a single Au adatom on Ni(111) under 1.5% of biaxial tension; RPBE; d_min(adatom–Ni) at the saddle point of the lowest-energy hopping path 2.51 Å; height above the topmost atom of the clean surface at the saddle point of the lowest-barrier hop 2.10 Å; net Bader charge at the saddle point of the lowest-energy hopping path -0.28 e; magnitude of the adatom's Hirshfeld spin moment at the transition state of the lowest-barrier hop 0.05 Bohr magnetons